First-principles data

Ga3N2P (P3m1), Ga-site Ge (Ge_Ga) (site 3 of 6), 1/18 substitution by DFT-r2SCAN => mean density of states in a window of roughly ±0.4 eV centred on E_F 0.102 states/eV per atom
InAlO3 (R3c), Al-site Ga (Ga_Al), 1/8 substitution by DFT-PBE (remark: doubtful: it includes the strain energy of another functional's geometry) => substitution energy 3.09 eV
Sn4S3Se2Te3 (Pm), Se-site Br (Br_Se) (site 1 of 2), 1/4 substitution by DFT-r2SCAN (remark: doubtful: it includes the strain energy of another functional's geometry) => substitution energy -0.58 eV
Ca2ZrHfO6 (R3m) by DFT-r2SCAN => reciprocal of the direction-averaged inverse hole effective mass 1.456 m_0
rhombohedral antimony, (0001) surface, thickness t = 7.4 Å by DFT-PBEsol => avg. NN distance r_NN 2.921 Å, separation of the film's two opposite outermost atomic planes 5.221 Å, shortest interatomic contact 2.921 Å
rock-salt manganese(II) oxide (Fm-3m), (001) surface, thickness t = 4.3 Å by rigid-ion Morse (force field) (remark: not the ground state) => E_surf 0.96 J/m^2
Ta2NbC3 (I4/mmm) by PET-OMAD-S (machine-learned potential) => atomic volume 11.0 Å³ per atom
W4S7Te (P3m1), Mo substituting for W (site 4 of 4), 1 in 12 by PBE+D3(BJ) => substitution energy -0.20 eV
MgCdSi2As4 (I-4) by WC => electron band mass 0.09 m_0
ZrMoPt4Si6 (Pm), neutral vacancy on the Pt sublattice (V_Pt) (site 1 of 4), 24-atom host supercell by DFT (LDA) => mean density of states in a window of roughly ±0.4 eV centred on E_F 0.319 states/eV per atom
Ga2AlP3 (P3m1), (11-20) surface, thickness t = 5.7 Å by HSE06@PBE => calculated band gap E_g 1.07 eV
GeSi2N4 (Pm), neutral vacancy on the Ge sublattice (V_Ge) (site 2 of 2), 28-atom host supercell by DFT-PBEsol => mean outward NN displacement Δr around the defect 0.042 Å, largest displacement of a host atom 0.110 Å
yttrium platinum antimonide (F-43m) by LAK (remark: doubtful: it includes the strain energy of another functional's geometry) => formation energy per atom -1.32 eV per atom
SrLi4CTe (R3m) by DFT-PBEsol => calculated band gap E_g 0.00 eV
Ru3NiPt2Al6 (Cmmm), (010) surface, thickness t = 6.4 Å by MACE-MPA-0 (machine-learned potential) => E_surf 1.65 J/m^2
AuCuSn2 (Imm2), (010) surface, thickness t = 10.5 Å by DFT-PBE => work function Φ 4.50 eV
B3N2As (Imm2), (100) surface, thickness t = 8.6 Å by BLYP (remark: doubtful: it includes the strain energy of another functional's geometry) => E_surf -0.30 J/m^2
ordered Sn0.5Ge0.25Si0.25 (P3m1) by PET-OMat-S (machine-learned potential) (remark: without LO-TO splitting) => top zone-centre optical mode 305 cm^-1
TaWS4 (P-6m2), neutral vacancy on the S sublattice (V_S) (next to 3 W), 24-atom host supercell by rVV10 => mean density of states in a window of roughly ±0.4 eV centred on E_F 0.391 states/eV per atom
PtAu3 (C2/m), (010) surface, thickness t = 7.1 Å by DFT-PBEsol => avg. NN distance r_NN 2.742 Å, separation of the film's two opposite outermost atomic planes 5.653 Å, shortest interatomic contact 2.615 Å
beta-Sn (I41/amd), (110) surface, 6.3 Å film by DFT (LDA) (remark: doubtful: it includes the strain energy of another functional's geometry) => E_surf 0.79 J/m^2; vs measured: Sn (I41/amd): mean surface energy 0.68 J/m² (solid at melting point)
GeSiN2O (Cc), O-site H (H_O), 1/6 substitution by SevenNet-l3i5 (machine-learned potential) => substitution energy 4.30 eV
spinel MgGa2O4 (Fd-3m), neutral Mg vacancy, 28-atom cell by PBE0@PBE => calculated largest gap near E_F 2.406 eV, calculated HOMO-LUMO gap 1.889 eV, total spin magnetic moment of the cell 2 Bohr magnetons, largest local spin magnetic moment μ_spin 0.286 Bohr magnetons
BiSbSeTe2 (R3m), ultrathin sheet, 1 monolayer by PBE+D3(BJ) => energy of cleavage 0.44 J/m^2